- Rb2CsRuF6 [Fm-3m]: TPSS net magnetic moment μ 0.10 μB per atom
- FeCo4AgGa2 [P4/mmm]: PBEsol net magnetic moment μ 0.76 μB per atom
- Pt2MnZr [#123]: PBEsol+SOC net magnetic moment μ 0.72 μB per atom
- InRh2U2 [#127]: HSE06 net magnetic moment μ 0.85 μB per atom
- CoSc2Mg2 [#139], at p = 4 GPa: PBEsol+SOC (remark: doubtful: the k-mesh, or the interpolation on it, may be too coarse) net magnetic moment μ 0.11 μB per atom
- Ir7Fe2 [P-31m]: HSE06 (remark: not the ground state) net magnetic moment μ 0.91 μB per atom
- InNi6Mn [#123]: HSE06 net magnetic moment μ 0.88 μB per atom
- CuPtCo3 [#160], at p = 5 GPa: PBEsol net magnetic moment μ 1.05 μB per atom
- CrLi2RbO4 [#121], alternating spin-up and spin-down (101) planes: HSE06 net magnetic moment μ 0.00 μB per atom
- Co2AlTi [#123]: mBEEF net magnetic moment μ 0.26 μB per atom [experiment: Co2AlTi (L2_1 Heusler, Fm-3m): saturation moment per atom = 0.185 μB]
- Ni8CoFe3 [#12]: PBEsol net magnetic moment μ 1.24 μB per atom
- PrSeCl [#129]: TASK net magnetic moment μ 0.67 μB per atom
- RuSn2TiBa4O12 [#166]: r2SCAN net magnetic moment μ 0.10 μB per atom
- AlMn [#221], ε_[111] = -0.75%, uniaxial: TM net magnetic moment μ 0.95 μB per atom
- MgNi2O4 [Cmcm], on the lattice of MgTi2O4: r2SCAN net magnetic moment μ 0.29 μB per atom
- MnCo7 [P-6m2]: PBEsol+SOC (remark: doubtful) net magnetic moment μ 0.78 μB per atom